First-principles data

Pb3HfZrTiO9 [Cm] | WC (remark: doubtful: it includes the strain energy of another functional's geometry) | mixing enthalpy with respect to Cm Pb3Zr2TiO9 and Cm Pb3Hf2TiO9 0.278 meV/atom